Relaxed structures from a DFT study of Pt at the Σ5 (210)[001] symmetric tilt grain boundary in fcc Cu

They can include metastable forms and reference structures, such as a clean host or a free molecule. Learned potentials proposed many of the starting structures, and made any amorphous part.

A periodic cell (Cu179Pt), relaxed in r2SCAN with the first 30 atoms held:
180
Lattice="10.727 0 0 3.5757 7.9954 0 0 0 24.6857" pbc="T T T"
Cu 2.682 3.903 0
Cu 6.257 3.903 0
Cu 9.833 3.903 0
Cu 4.47 7.901 0
Cu 8.045 7.901 0
Cu 11.621 7.901 0
Cu 4.47 2.358 1.133
Cu 8.045 2.358 1.133
Cu 11.621 2.358 1.133
Cu 6.257 6.355 1.133
Cu 9.833 6.355 1.133
Cu 13.409 6.355 1.133
Cu 2.682 0.771 1.672
Cu 6.257 0.771 1.672
Cu 9.833 0.771 1.672
Cu 4.47 4.769 1.672
Cu 8.045 4.769 1.672
Cu 11.621 4.769 1.672
Cu 2.682 0.771 23.013
Cu 6.257 0.771 23.013
Cu 9.833 0.771 23.013
Cu 4.47 4.769 23.013
Cu 8.045 4.769 23.013
Cu 11.621 4.769 23.013
Cu 4.47 2.358 23.553
Cu 8.045 2.358 23.553
Cu 11.621 2.358 23.553
Cu 6.257 6.355 23.553
Cu 9.833 6.355 23.553
Cu 13.409 6.355 23.553
Cu 2.683 3.206 2.557
Cu 6.257 3.206 2.557
Cu 9.833 3.206 2.557
Cu 4.469 7.204 2.558
Cu 8.045 7.204 2.557
Cu 11.622 7.203 2.559
Cu 0.893 1.568 3.4
Cu 4.47 1.568 3.399
Cu 8.044 1.567 3.399
Cu 2.682 5.566 3.399
Cu 6.256 5.567 3.399
Cu 9.832 5.566 3.399
Cu 4.47 3.985 4.148
Cu 8.043 3.985 4.148
Cu 11.62 3.986 4.145
Cu 9.833 7.98 4.149
Cu 6.256 7.983 4.15
Cu 13.408 7.982 4.152
Cu 2.684 2.388 4.957
Cu 6.257 2.387 4.958
Cu 9.829 2.387 4.957
Cu 4.469 6.387 4.962
Cu 8.044 6.386 4.96
Cu 11.621 6.383 4.963
Cu 0.892 0.784 5.775
Cu 4.471 0.782 5.771
Cu 8.041 0.779 5.771
Cu 2.684 4.781 5.771
Cu 6.255 4.782 5.771
Cu 9.83 4.78 5.768
Cu 4.473 3.185 6.547
Cu 8.04 3.183 6.545
Cu 11.619 3.187 6.533
Cu 6.258 7.185 6.55
Cu 9.832 7.178 6.552
Cu 13.406 7.18 6.553
Cu 2.69 1.58 7.354
Cu 6.257 1.576 7.359
Cu 9.82 1.578 7.354
Cu 4.472 5.583 7.362
Cu 8.042 5.579 7.357
Cu 11.617 5.572 7.362
Cu 2.69 3.985 8.162
Cu 6.257 3.982 8.167
Cu 9.82 3.984 8.161
Cu 4.467 7.978 8.169
Cu 8.051 7.975 8.175
Cu 11.613 7.972 8.176
Cu 4.485 2.399 8.927
Cu 8.027 2.397 8.927
Cu 11.618 2.416 8.869
Cu 6.261 6.395 8.928
Cu 9.829 6.388 8.933
Cu 13.403 6.387 8.93
Cu 2.71 0.757 9.749
Cu 6.255 0.757 9.777
Cu 9.801 0.751 9.751
Cu 4.481 4.767 9.768
Cu 8.032 4.769 9.765
Cu 11.615 4.76 9.771
Cu 2.73 3.229 10.619
Cu 9.777 3.229 10.62
Cu 4.472 7.161 10.632
Cu 6.257 3.195 10.66
Cu 8.046 7.194 10.661
Cu 11.611 7.186 10.662
Cu 4.474 1.609 11.215
Cu 8.036 1.602 11.215
Cu 2.677 5.607 11.213
Cu 6.262 5.602 11.214
Cu 9.824 5.609 11.214
Pt 0.89 1.634 11.258
Cu 6.253 0.046 12.347
Cu 4.47 4.046 12.348
Cu 8.04 4.041 12.348
Cu 2.7 0.016 12.377
Cu 9.807 0.012 12.376
Cu 11.615 4.071 12.355
Cu 4.468 1.589 13.485
Cu 8.042 1.585 13.485
Cu 2.674 5.585 13.485
Cu 6.259 5.588 13.483
Cu 9.831 5.58 13.483
Cu 0.889 1.574 13.611
Cu 2.684 3.177 14.045
Cu 6.256 3.175 14.022
Cu 9.822 3.176 14.047
Cu 8.051 7.171 14.031
Cu 11.608 7.167 14.031
Cu 4.466 7.158 14.057
Cu 2.702 0.736 14.943
Cu 6.255 0.741 14.917
Cu 9.806 0.734 14.944
Cu 4.469 4.737 14.912
Cu 8.041 4.738 14.917
Cu 11.616 4.734 14.923
Cu 4.474 2.382 15.76
Cu 8.035 2.381 15.761
Cu 11.617 2.391 15.815
Cu 6.26 6.375 15.759
Cu 9.829 6.374 15.758
Cu 13.401 6.373 15.762
Cu 2.686 3.965 16.519
Cu 6.254 3.964 16.511
Cu 9.824 3.963 16.522
Cu 4.467 7.963 16.512
Cu 8.052 7.957 16.518
Cu 11.609 7.954 16.518
Cu 2.69 1.566 17.335
Cu 6.255 1.565 17.326
Cu 9.821 1.565 17.335
Cu 4.469 5.565 17.321
Cu 8.042 5.561 17.324
Cu 11.618 5.559 17.325
Cu 4.472 3.173 18.14
Cu 8.039 3.171 18.14
Cu 6.256 7.17 18.136
Cu 9.831 7.165 18.14
Cu 13.406 7.169 18.136
Cu 11.62 3.176 18.157
Cu 0.892 0.771 18.91
Cu 4.471 0.769 18.915
Cu 8.04 0.768 18.915
Cu 2.683 4.771 18.914
Cu 6.255 4.77 18.912
Cu 9.829 4.768 18.916
Cu 2.683 2.378 19.729
Cu 6.256 2.378 19.728
Cu 9.829 2.378 19.729
Cu 4.469 6.377 19.724
Cu 8.043 6.375 19.725
Cu 11.62 6.373 19.726
Cu 4.47 3.979 20.537
Cu 8.043 3.978 20.537
Cu 11.621 3.98 20.543
Cu 6.257 7.976 20.535
Cu 9.832 7.974 20.537
Cu 13.408 7.975 20.535
Cu 0.894 1.562 21.286
Cu 4.47 1.561 21.288
Cu 8.045 1.561 21.288
Cu 2.683 5.56 21.287
Cu 6.257 5.56 21.286
Cu 9.832 5.56 21.287
Cu 2.683 3.203 22.128
Cu 6.257 3.203 22.128
Cu 9.832 3.203 22.128
Cu 4.47 7.2 22.127
Cu 8.045 7.2 22.127
Cu 11.621 7.199 22.127

A slab (Cu179Pt), relaxed in r2SCAN with the first 30 atoms held:
180
Lattice="10.727 0 0 3.5757 7.9954 0 0 0 36.25" pbc="T T F"
Cu 2.678 0.809 16.051
Cu 6.254 0.809 16.051
Cu 9.829 0.809 16.051
Cu 4.466 4.806 16.051
Cu 8.042 4.806 16.051
Cu 11.617 4.806 16.051
Cu 4.466 2.399 16.594
Cu 8.042 2.399 16.594
Cu 11.617 2.399 16.594
Cu 6.254 6.396 16.594
Cu 9.829 6.396 16.594
Cu 13.405 6.396 16.594
Cu 2.678 3.949 17.728
Cu 6.254 3.949 17.728
Cu 9.829 3.949 17.728
Cu 4.466 7.947 17.728
Cu 8.042 7.947 17.728
Cu 11.617 7.947 17.728
Cu 4.466 2.401 18.861
Cu 8.042 2.401 18.861
Cu 11.617 2.401 18.861
Cu 6.254 6.399 18.861
Cu 9.829 6.399 18.861
Cu 13.405 6.399 18.861
Cu 2.678 0.811 19.405
Cu 6.254 0.811 19.405
Cu 9.829 0.811 19.405
Cu 4.466 4.809 19.405
Cu 8.042 4.809 19.405
Cu 11.617 4.809 19.405
Cu 0.887 1.621 6.485
Cu 4.463 1.621 6.485
Cu 8.038 1.621 6.485
Cu 2.675 5.619 6.485
Cu 6.251 5.619 6.485
Cu 9.826 5.619 6.485
Cu 2.675 3.202 7.159
Cu 6.251 3.202 7.159
Cu 9.826 3.202 7.159
Cu 4.463 7.2 7.159
Cu 8.039 7.2 7.159
Cu 11.614 7.2 7.159
Cu 2.675 0.787 7.907
Cu 6.25 0.787 7.908
Cu 9.826 0.787 7.908
Cu 4.463 4.785 7.907
Cu 8.038 4.785 7.908
Cu 11.614 4.785 7.908
Cu 4.463 2.421 8.763
Cu 8.039 2.421 8.763
Cu 11.615 2.421 8.763
Cu 6.251 6.419 8.763
Cu 9.827 6.419 8.763
Cu 13.402 6.419 8.763
Cu 0.888 0.017 9.556
Cu 4.464 0.016 9.557
Cu 8.039 0.017 9.556
Cu 2.676 4.014 9.556
Cu 6.251 4.014 9.556
Cu 9.827 4.014 9.556
Cu 2.677 1.606 10.347
Cu 6.252 1.606 10.347
Cu 9.828 1.606 10.347
Cu 4.465 5.604 10.347
Cu 8.04 5.603 10.348
Cu 11.616 5.604 10.347
Cu 4.465 3.205 11.155
Cu 8.041 3.205 11.155
Cu 11.616 3.206 11.155
Cu 6.253 7.203 11.155
Cu 9.829 7.203 11.155
Cu 13.404 7.203 11.155
Cu 0.889 0.811 11.95
Cu 4.465 0.811 11.95
Cu 8.04 0.811 11.95
Cu 2.677 4.809 11.95
Cu 6.253 4.809 11.95
Cu 9.829 4.809 11.95
Cu 2.677 2.417 12.755
Cu 6.253 2.417 12.755
Cu 9.828 2.417 12.755
Cu 4.465 6.414 12.755
Cu 8.04 6.414 12.755
Cu 11.616 6.414 12.755
Cu 2.677 0.017 13.563
Cu 6.253 0.017 13.563
Cu 9.828 0.017 13.563
Cu 4.465 4.015 13.563
Cu 8.04 4.015 13.563
Cu 11.616 4.015 13.562
Cu 0.889 1.602 14.326
Cu 4.465 1.602 14.326
Cu 8.041 1.602 14.326
Cu 2.677 5.599 14.326
Cu 6.253 5.599 14.326
Cu 9.829 5.599 14.325
Cu 2.678 3.241 15.161
Cu 6.254 3.241 15.161
Cu 9.83 3.241 15.161
Cu 4.466 7.238 15.161
Cu 8.042 7.238 15.161
Cu 11.617 7.238 15.161
Cu 2.678 3.24 20.295
Cu 6.255 3.241 20.295
Cu 9.829 3.24 20.296
Cu 4.466 7.237 20.294
Cu 8.043 7.239 20.296
Cu 11.617 7.237 20.295
Cu 0.888 1.6 21.132
Cu 4.466 1.602 21.133
Cu 8.041 1.601 21.133
Cu 2.675 5.599 21.132
Cu 6.255 5.6 21.133
Cu 9.828 5.599 21.136
Cu 2.677 0.019 21.886
Cu 6.253 0.019 21.889
Cu 9.826 0.017 21.887
Cu 4.464 4.016 21.884
Cu 8.042 4.015 21.889
Cu 11.614 4.015 21.887
Cu 2.674 2.418 22.702
Cu 6.254 2.418 22.704
Cu 9.827 2.415 22.706
Cu 4.463 6.415 22.701
Cu 8.043 6.415 22.705
Cu 11.613 6.413 22.706
Cu 0.887 0.81 23.508
Cu 4.465 0.81 23.508
Cu 8.037 0.809 23.511
Cu 2.672 4.808 23.507
Cu 6.255 4.808 23.506
Cu 9.827 4.803 23.519
Cu 4.464 3.212 24.288
Cu 8.041 3.207 24.3
Cu 11.612 3.207 24.299
Cu 6.253 7.208 24.288
Cu 9.828 7.205 24.297
Cu 13.399 7.208 24.293
Cu 2.678 1.607 25.103
Cu 6.249 1.607 25.107
Cu 9.824 1.603 25.108
Cu 4.463 5.607 25.096
Cu 8.042 5.602 25.109
Cu 11.61 5.603 25.111
Cu 0.89 0.005 25.9
Cu 4.463 0 25.903
Cu 8.031 0 25.913
Cu 2.675 4.008 25.901
Cu 6.247 4.006 25.902
Cu 9.827 3.998 25.923
Cu 4.46 2.42 26.69
Cu 8.013 2.408 26.704
Cu 11.635 2.408 26.7
Cu 6.248 6.417 26.688
Cu 9.824 6.415 26.71
Cu 13.4 6.42 26.694
Cu 2.691 0.821 27.494
Cu 6.231 0.816 27.5
Cu 9.822 0.798 27.487
Cu 4.46 4.836 27.485
Cu 8.014 4.83 27.506
Cu 11.633 4.841 27.51
Cu 2.702 3.215 28.333
Cu 6.213 3.2 28.339
Cu 4.471 7.219 28.34
Cu 8.03 7.181 28.343
Cu 11.605 7.196 28.371
Pt 9.827 3.175 28.466
Cu 0.971 1.605 29.134
Cu 4.451 1.615 29.101
Cu 7.958 1.595 29.134
Cu 6.214 5.626 29.094
Cu 9.818 5.632 29.139
Cu 2.71 5.657 29.102
Cu 2.7 0.012 29.791
Cu 6.209 0.02 29.791
Cu 9.834 0.076 29.774
Cu 4.454 4.04 29.79
Cu 7.921 4.063 29.832
Cu 11.731 4.078 29.832

A slab (Cu179Pt), relaxed in r2SCAN with the first 30 atoms held:
180
Lattice="10.727 0 0 3.5757 7.9954 0 0 0 36.25" pbc="T T F"
Cu 2.678 0.809 16.051
Cu 6.254 0.809 16.051
Cu 9.829 0.809 16.051
Cu 4.466 4.806 16.051
Cu 8.042 4.806 16.051
Cu 11.617 4.806 16.051
Cu 4.466 2.399 16.594
Cu 8.042 2.399 16.594
Cu 11.617 2.399 16.594
Cu 6.254 6.396 16.594
Cu 9.829 6.396 16.594
Cu 13.405 6.396 16.594
Cu 2.678 3.949 17.728
Cu 6.254 3.949 17.728
Cu 9.829 3.949 17.728
Cu 4.466 7.947 17.728
Cu 8.042 7.947 17.728
Cu 11.617 7.947 17.728
Cu 4.466 2.401 18.861
Cu 8.042 2.401 18.861
Cu 11.617 2.401 18.861
Cu 6.254 6.399 18.861
Cu 9.829 6.399 18.861
Cu 13.405 6.399 18.861
Cu 2.678 0.811 19.405
Cu 6.254 0.811 19.405
Cu 9.829 0.811 19.405
Cu 4.466 4.809 19.405
Cu 8.042 4.809 19.405
Cu 11.617 4.809 19.405
Cu 0.944 1.589 6.447
Cu 7.988 1.585 6.446
Cu 4.457 1.616 6.478
Cu 2.7 5.636 6.483
Cu 6.234 5.619 6.478
Cu 9.818 5.66 6.47
Pt 9.826 3.207 7.063
Cu 2.688 3.208 7.156
Cu 6.237 3.2 7.157
Cu 4.483 7.198 7.165
Cu 8.024 7.206 7.157
Cu 11.609 7.198 7.159
Cu 2.683 0.787 7.919
Cu 6.238 0.775 7.904
Cu 9.831 0.754 7.888
Cu 4.465 4.783 7.918
Cu 8.008 4.811 7.918
Cu 11.643 4.814 7.914
Cu 4.463 2.417 8.765
Cu 8.026 2.408 8.754
Cu 11.627 2.413 8.757
Cu 6.251 6.415 8.772
Cu 9.821 6.423 8.768
Cu 13.408 6.416 8.77
Cu 0.887 0.016 9.559
Cu 4.461 0.013 9.565
Cu 8.041 0.014 9.554
Cu 2.679 4.011 9.561
Cu 6.248 4.011 9.56
Cu 9.827 4.017 9.558
Cu 6.255 1.603 10.343
Cu 9.827 1.599 10.347
Cu 2.674 1.605 10.35
Cu 4.465 5.602 10.356
Cu 8.038 5.602 10.355
Cu 11.616 5.603 10.351
Cu 4.465 3.203 11.159
Cu 8.042 3.2 11.15
Cu 11.614 3.201 11.152
Cu 6.251 7.202 11.162
Cu 9.83 7.203 11.158
Cu 13.404 7.201 11.159
Cu 8.041 0.809 11.95
Cu 9.829 4.805 11.946
Cu 0.888 0.809 11.952
Cu 4.465 0.812 11.952
Cu 2.676 4.806 11.952
Cu 6.254 4.805 11.954
Cu 2.676 2.415 12.757
Cu 6.255 2.414 12.755
Cu 9.828 2.415 12.755
Cu 4.465 6.412 12.759
Cu 8.042 6.414 12.757
Cu 11.616 6.412 12.758
Cu 2.677 0.017 13.565
Cu 6.254 0.017 13.563
Cu 9.828 0.015 13.565
Cu 4.465 4.013 13.564
Cu 8.041 4.014 13.562
Cu 11.615 4.013 13.563
Cu 0.888 1.6 14.327
Cu 4.466 1.601 14.327
Cu 8.041 1.601 14.326
Cu 2.676 5.598 14.327
Cu 6.254 5.598 14.327
Cu 9.828 5.598 14.325
Cu 2.678 3.24 15.162
Cu 6.254 3.24 15.161
Cu 9.829 3.24 15.162
Cu 4.466 7.238 15.164
Cu 8.042 7.238 15.162
Cu 11.617 7.238 15.163
Cu 2.678 3.24 20.295
Cu 6.254 3.24 20.294
Cu 9.829 3.24 20.295
Cu 4.466 7.238 20.295
Cu 8.041 7.238 20.295
Cu 11.617 7.238 20.295
Cu 0.889 1.601 21.134
Cu 4.465 1.601 21.134
Cu 8.04 1.601 21.134
Cu 2.677 5.599 21.134
Cu 6.253 5.599 21.134
Cu 9.829 5.599 21.134
Cu 2.676 0.018 21.887
Cu 6.252 0.018 21.887
Cu 9.827 0.018 21.887
Cu 4.464 4.016 21.887
Cu 8.04 4.015 21.887
Cu 11.615 4.015 21.887
Cu 2.675 2.417 22.704
Cu 6.251 2.417 22.704
Cu 9.827 2.417 22.704
Cu 4.463 6.415 22.704
Cu 8.039 6.415 22.704
Cu 11.615 6.414 22.704
Cu 0.887 0.81 23.509
Cu 4.463 0.81 23.509
Cu 8.039 0.81 23.509
Cu 2.675 4.808 23.509
Cu 6.251 4.808 23.509
Cu 9.826 4.807 23.509
Cu 4.463 3.21 24.294
Cu 8.039 3.21 24.294
Cu 11.614 3.21 24.294
Cu 6.251 7.208 24.294
Cu 9.826 7.208 24.294
Cu 13.402 7.208 24.294
Cu 2.675 1.607 25.105
Cu 6.25 1.607 25.105
Cu 9.826 1.607 25.105
Cu 4.462 5.605 25.105
Cu 8.038 5.604 25.105
Cu 11.614 5.605 25.105
Cu 0.886 0.004 25.907
Cu 4.462 0.004 25.907
Cu 8.037 0.004 25.907
Cu 2.674 4.002 25.907
Cu 6.249 4.002 25.907
Cu 9.825 4.002 25.907
Cu 4.46 2.417 26.697
Cu 8.036 2.417 26.697
Cu 11.612 2.417 26.697
Cu 6.248 6.414 26.697
Cu 9.824 6.414 26.697
Cu 13.4 6.414 26.697
Cu 2.672 0.821 27.492
Cu 6.248 0.821 27.492
Cu 9.823 0.821 27.492
Cu 4.46 4.819 27.492
Cu 8.036 4.819 27.492
Cu 11.611 4.819 27.492
Cu 2.672 3.186 28.348
Cu 6.247 3.186 28.347
Cu 9.823 3.186 28.347
Cu 4.46 7.184 28.348
Cu 8.035 7.184 28.347
Cu 11.61 7.184 28.347
Cu 0.884 1.605 29.093
Cu 4.459 1.605 29.093
Cu 8.035 1.605 29.093
Cu 2.672 5.602 29.093
Cu 6.247 5.603 29.093
Cu 9.823 5.602 29.093
Cu 2.671 0.024 29.771
Cu 6.247 0.024 29.771
Cu 9.823 0.024 29.771
Cu 4.459 4.021 29.771
Cu 8.035 4.021 29.771
Cu 11.611 4.021 29.771

A slab (Cu179Pt), relaxed in r2SCAN with the first 30 atoms held:
180
Lattice="10.727 0 0 3.5757 7.9954 0 0 0 36.25" pbc="T T F"
Cu 2.678 0.809 16.051
Cu 6.254 0.809 16.051
Cu 9.829 0.809 16.051
Cu 4.466 4.806 16.051
Cu 8.042 4.806 16.051
Cu 11.617 4.806 16.051
Cu 4.466 2.399 16.594
Cu 8.042 2.399 16.594
Cu 11.617 2.399 16.594
Cu 6.254 6.396 16.594
Cu 9.829 6.396 16.594
Cu 13.405 6.396 16.594
Cu 2.678 3.949 17.728
Cu 6.254 3.949 17.728
Cu 9.829 3.949 17.728
Cu 4.466 7.947 17.728
Cu 8.042 7.947 17.728
Cu 11.617 7.947 17.728
Cu 4.466 2.401 18.861
Cu 8.042 2.401 18.861
Cu 11.617 2.401 18.861
Cu 6.254 6.399 18.861
Cu 9.829 6.399 18.861
Cu 13.405 6.399 18.861
Cu 2.678 0.811 19.405
Cu 6.254 0.811 19.405
Cu 9.829 0.811 19.405
Cu 4.466 4.809 19.405
Cu 8.042 4.809 19.405
Cu 11.617 4.809 19.405
Cu 0.887 1.619 6.484
Cu 4.463 1.619 6.485
Cu 8.038 1.619 6.485
Cu 2.675 5.616 6.485
Cu 6.251 5.617 6.486
Cu 9.826 5.617 6.485
Cu 2.675 3.2 7.159
Cu 6.25 3.2 7.159
Cu 9.826 3.2 7.159
Cu 4.463 7.198 7.159
Cu 8.038 7.198 7.159
Cu 11.614 7.198 7.159
Cu 2.675 0.785 7.908
Cu 6.251 0.785 7.908
Cu 9.826 0.785 7.908
Cu 4.463 4.783 7.908
Cu 8.038 4.783 7.908
Cu 11.614 4.783 7.907
Cu 4.463 2.419 8.763
Cu 8.039 2.419 8.763
Cu 11.614 2.419 8.762
Cu 6.251 6.417 8.763
Cu 9.827 6.417 8.763
Cu 13.402 6.417 8.763
Cu 0.888 0.015 9.557
Cu 4.463 0.015 9.557
Cu 8.039 0.015 9.556
Cu 2.675 4.012 9.557
Cu 6.251 4.013 9.556
Cu 9.827 4.013 9.556
Cu 2.676 1.604 10.347
Cu 6.252 1.604 10.347
Cu 9.828 1.604 10.347
Cu 4.464 5.602 10.348
Cu 8.04 5.602 10.347
Cu 11.616 5.602 10.347
Cu 4.465 3.204 11.155
Cu 8.041 3.204 11.155
Cu 11.616 3.204 11.154
Cu 6.253 7.202 11.155
Cu 9.828 7.202 11.155
Cu 13.404 7.202 11.155
Cu 8.041 0.81 11.95
Cu 2.677 4.807 11.95
Cu 6.253 4.807 11.95
Cu 9.828 4.807 11.95
Cu 0.889 0.81 11.95
Cu 4.465 0.81 11.95
Cu 2.677 2.416 12.755
Cu 6.253 2.415 12.755
Cu 9.828 2.415 12.755
Cu 4.465 6.413 12.755
Cu 8.04 6.413 12.755
Cu 11.616 6.413 12.754
Cu 2.677 0.016 13.563
Cu 6.253 0.016 13.563
Cu 9.828 0.016 13.563
Cu 4.465 4.014 13.562
Cu 8.041 4.014 13.563
Cu 11.616 4.014 13.562
Cu 0.889 1.601 14.326
Cu 4.465 1.601 14.326
Cu 8.04 1.601 14.326
Cu 2.677 5.599 14.325
Cu 6.253 5.598 14.326
Cu 9.829 5.599 14.325
Cu 2.678 3.241 15.161
Cu 6.254 3.24 15.161
Cu 9.83 3.24 15.161
Cu 4.466 7.238 15.162
Cu 8.042 7.238 15.161
Cu 11.617 7.238 15.161
Cu 2.678 3.239 20.295
Cu 6.254 3.24 20.294
Cu 9.829 3.241 20.294
Cu 4.466 7.237 20.296
Cu 8.041 7.237 20.296
Cu 11.618 7.236 20.293
Cu 0.889 1.601 21.132
Cu 4.466 1.6 21.131
Cu 8.041 1.601 21.132
Cu 2.678 5.598 21.135
Cu 6.252 5.599 21.134
Cu 9.828 5.6 21.134
Cu 2.676 0.017 21.889
Cu 6.253 0.017 21.884
Cu 9.827 0.016 21.885
Cu 4.465 4.014 21.885
Cu 8.039 4.015 21.885
Cu 11.615 4.014 21.884
Cu 2.676 2.414 22.705
Cu 6.252 2.416 22.703
Cu 9.826 2.415 22.703
Cu 4.462 6.412 22.708
Cu 8.04 6.415 22.706
Cu 11.616 6.411 22.705
Cu 0.883 0.807 23.506
Cu 4.467 0.805 23.506
Cu 8.04 0.807 23.506
Cu 2.675 4.801 23.511
Cu 6.252 4.807 23.51
Cu 9.827 4.805 23.507
Cu 4.466 3.209 24.293
Cu 8.04 3.209 24.292
Cu 11.611 3.21 24.293
Cu 6.249 7.203 24.296
Cu 9.832 7.204 24.296
Cu 13.399 7.203 24.297
Cu 2.675 1.615 25.087
Cu 6.257 1.608 25.106
Cu 9.819 1.606 25.107
Cu 4.459 5.596 25.109
Cu 8.042 5.601 25.104
Cu 11.614 5.6 25.11
Cu 8.037 0.004 25.911
Cu 2.672 4.003 25.915
Cu 6.256 4.002 25.912
Cu 9.82 4.005 25.909
Cu 4.436 7.988 25.898
Cu 8.062 7.991 25.897
Cu 4.491 2.441 26.702
Cu 8.039 2.418 26.703
Cu 11.579 2.438 26.701
Cu 6.249 6.38 26.697
Cu 9.828 6.415 26.705
Cu 13.394 6.412 26.709
Cu 6.258 0.828 27.509
Cu 9.814 0.819 27.509
Cu 4.455 4.823 27.508
Cu 8.045 4.82 27.501
Cu 11.607 4.819 27.504
Pt 2.67 0.825 27.551
Cu 11.607 7.19 28.345
Cu 2.667 3.232 28.398
Cu 6.259 3.202 28.364
Cu 9.815 3.194 28.361
Cu 4.433 7.163 28.409
Cu 8.065 7.173 28.397
Cu 8.035 1.625 29.112
Cu 2.65 5.61 29.114
Cu 6.263 5.6 29.11
Cu 9.828 5.612 29.106
Cu 0.832 1.62 29.161
Cu 4.51 1.632 29.158
Cu 6.282 0.031 29.8
Cu 9.783 0.028 29.802
Cu 8.046 4.039 29.795
Cu 11.583 4.037 29.803
Cu 4.476 4.059 29.797
Cu 6.253 7.968 29.887

A slab (Cu179Pt), relaxed in r2SCAN with the first 30 atoms held:
180
Lattice="10.727 0 0 3.5757 7.9954 0 0 0 36.25" pbc="T T F"
Cu 2.678 0.809 16.051
Cu 6.254 0.809 16.051
Cu 9.829 0.809 16.051
Cu 4.466 4.806 16.051
Cu 8.042 4.806 16.051
Cu 11.617 4.806 16.051
Cu 4.466 2.399 16.594
Cu 8.042 2.399 16.594
Cu 11.617 2.399 16.594
Cu 6.254 6.396 16.594
Cu 9.829 6.396 16.594
Cu 13.405 6.396 16.594
Cu 2.678 3.949 17.728
Cu 6.254 3.949 17.728
Cu 9.829 3.949 17.728
Cu 4.466 7.947 17.728
Cu 8.042 7.947 17.728
Cu 11.617 7.947 17.728
Cu 4.466 2.401 18.861
Cu 8.042 2.401 18.861
Cu 11.617 2.401 18.861
Cu 6.254 6.399 18.861
Cu 9.829 6.399 18.861
Cu 13.405 6.399 18.861
Cu 2.678 0.811 19.405
Cu 6.254 0.811 19.405
Cu 9.829 0.811 19.405
Cu 4.466 4.809 19.405
Cu 8.042 4.809 19.405
Cu 11.617 4.809 19.405
Pt 2.676 0.043 5.63
Cu 0.865 1.602 6.449
Cu 4.487 1.607 6.445
Cu 6.253 5.625 6.421
Cu 8.034 1.62 6.483
Cu 2.642 5.588 6.475
Cu 9.856 5.577 6.474
Cu 2.674 3.189 7.147
Cu 6.243 3.208 7.147
Cu 4.411 7.179 7.135
Cu 8.094 7.179 7.131
Cu 9.833 3.182 7.158
Cu 11.609 7.193 7.163
Cu 6.261 0.792 7.924
Cu 9.812 0.784 7.922
Cu 4.465 4.777 7.893
Cu 8.034 4.776 7.894
Cu 11.614 4.763 7.917
Cu 2.677 0.814 8.004
Cu 4.476 2.418 8.759
Cu 8.037 2.418 8.762
Cu 11.601 2.41 8.767
Cu 6.251 6.39 8.766
Cu 9.824 6.406 8.752
Cu 13.403 6.406 8.754
Cu 2.677 3.996 9.548
Cu 6.253 4.01 9.549
Cu 0.877 0 9.558
Cu 4.473 0.001 9.555
Cu 8.038 0.005 9.563
Cu 9.822 4.007 9.558
Cu 4.46 5.591 10.341
Cu 8.043 5.597 10.345
Cu 11.615 5.593 10.341
Cu 2.678 1.599 10.354
Cu 6.255 1.602 10.355
Cu 9.822 1.599 10.358
Cu 4.468 3.201 11.157
Cu 8.037 3.201 11.155
Cu 11.615 3.2 11.16
Cu 6.252 7.197 11.152
Cu 9.829 7.195 11.154
Cu 13.402 7.193 11.155
Cu 2.676 4.799 11.945
Cu 6.253 4.804 11.946
Cu 9.828 4.802 11.95
Cu 0.887 0.805 11.952
Cu 4.467 0.804 11.952
Cu 8.039 0.804 11.955
Cu 2.678 2.412 12.754
Cu 6.253 2.413 12.759
Cu 9.826 2.413 12.758
Cu 4.465 6.408 12.75
Cu 8.039 6.409 12.752
Cu 11.616 6.406 12.752
Cu 2.676 0.013 13.563
Cu 6.252 0.011 13.564
Cu 9.829 0.013 13.564
Cu 4.465 4.012 13.564
Cu 8.039 4.012 13.564
Cu 11.616 4.011 13.566
Cu 0.89 1.599 14.326
Cu 4.465 1.599 14.326
Cu 8.04 1.598 14.327
Cu 2.678 5.597 14.323
Cu 6.253 5.597 14.324
Cu 9.827 5.597 14.325
Cu 2.679 3.239 15.161
Cu 6.254 3.241 15.164
Cu 9.829 3.239 15.162
Cu 4.466 7.236 15.16
Cu 8.041 7.236 15.16
Cu 11.617 7.235 15.16
Cu 2.677 3.24 20.295
Cu 6.254 3.238 20.297
Cu 9.83 3.24 20.297
Cu 4.466 7.238 20.294
Cu 8.042 7.238 20.295
Cu 11.617 7.238 20.295
Cu 0.89 1.601 21.135
Cu 4.463 1.601 21.134
Cu 8.041 1.601 21.136
Cu 2.677 5.599 21.133
Cu 6.252 5.598 21.132
Cu 9.829 5.599 21.134
Cu 2.676 0.017 21.89
Cu 6.251 0.017 21.888
Cu 9.828 0.016 21.889
Cu 4.463 4.014 21.886
Cu 8.04 4.013 21.887
Cu 11.616 4.015 21.889
Cu 2.675 2.416 22.708
Cu 6.249 2.413 22.708
Cu 9.829 2.415 22.708
Cu 4.465 6.415 22.703
Cu 8.037 6.412 22.704
Cu 11.615 6.416 22.705
Cu 0.89 0.809 23.512
Cu 4.46 0.807 23.511
Cu 8.038 0.808 23.512
Cu 2.677 4.809 23.508
Cu 6.25 4.803 23.506
Cu 9.825 4.806 23.51
Cu 4.461 3.208 24.296
Cu 8.037 3.206 24.295
Cu 11.617 3.21 24.299
Cu 6.251 7.204 24.3
Cu 9.822 7.206 24.297
Cu 13.406 7.208 24.297
Cu 2.675 1.602 25.115
Cu 6.243 1.603 25.111
Cu 9.831 1.604 25.111
Cu 4.467 5.605 25.104
Cu 8.033 5.601 25.108
Cu 11.613 5.606 25.102
Cu 0.895 0.004 25.915
Cu 4.451 0.004 25.916
Cu 8.037 0.004 25.909
Cu 2.676 4.005 25.904
Cu 6.246 3.998 25.908
Cu 9.825 3.999 25.907
Cu 4.447 2.411 26.702
Cu 8.036 2.413 26.696
Cu 11.624 2.412 26.7
Cu 6.248 6.422 26.713
Cu 9.819 6.411 26.694
Cu 13.404 6.413 26.693
Cu 6.242 0.811 27.494
Cu 9.83 0.817 27.494
Cu 4.456 4.82 27.49
Cu 8.037 4.817 27.492
Cu 11.613 4.818 27.486
Cu 2.669 0.79 27.565
Cu 2.669 3.179 28.344
Cu 6.249 3.172 28.346
Cu 9.822 3.192 28.344
Cu 11.611 7.173 28.335
Cu 4.491 7.195 28.358
Cu 8.002 7.192 28.358
Cu 6.244 5.57 29.049
Cu 0.871 1.611 29.069
Cu 4.465 1.601 29.067
Cu 8.04 1.603 29.088
Cu 2.685 5.605 29.086
Cu 9.812 5.608 29.089
Cu 6.261 0.016 29.757
Cu 9.81 0.014 29.757
Cu 4.455 4.01 29.766
Cu 8.035 4.017 29.77
Cu 11.614 4.029 29.764
